Computed values

r2SCAN+D3(BJ)-ATM predicts that CdSnPAs (I212121) has a calculated band gap of 0.41 eV.

DFT-r2SCAN gives FrBrCl (C2/m) (at a pressure of 3 GPa) a calculated band gap of 2.58 eV.

DFT-HSE06 predicts that YScAuAg (P4mm) has a calculated band gap of 0.00 eV.

DFT-r2SCAN predicts that LiAlSiO4 (I-4) has a calculated band gap of 6.12 eV.